Simulation summary

[rev-vdW-DF2//r²SCAN+rVV10] Cl-terminated Si(100)-(2×1) (one Cl per dimer atom), etch step Cl2(g) → Cl (held as an anion, near the surface but with no covalent bond to it) + Cl (on the site's neighbour Si and the site's own Si), with the surface's Si-Si (the named bond) parted (the first reaction of Cl2 near the Si-Si back bond of (*Ge)(*Si)SiCl2; once the site has reacted with 1 Cl2; Ge in place of one of the site's Si neighbours), in-plane cell area of 1.18 nm² (remark: r2SCAN+rVV10 missed its lab check on barriers; another bond may react more easily; includes the strain of a crowded layer): activation barrier (from the adsorbed state) = 0.72 eV, transition-state energy (relative to the separated reactants) = 0.50 eV, reverse barrier = 0.28 eV, overall barrier (largest rise from any state to a later one) = 0.72 eV